First-principles data

glassy Ga<sub>2</sub>O<sub>3</sub>, O atom (neighbours Ga at 1.84 Å (which has 4 O), Ga at 1.86 Å (4 O), Ga at 2.03 Å (5 O)), quenched structure 1, no defects, broadening of 1 eV, energy axis shifted so the ZnO peak matches experiment; r²SCAN with a full core hole (remark: not checked against measurements; a learned potential made the glass); O K-edge σ<sub>abs</sub> at peak 1 of 3: 1.13 Mb; σ<sub>abs</sub> at O K-edge peak 2 of 3: 0.78 Mb; maximum cross-section of the 3rd of 3 peaks in the O K-edge absorption spectrum: 0.46 Mb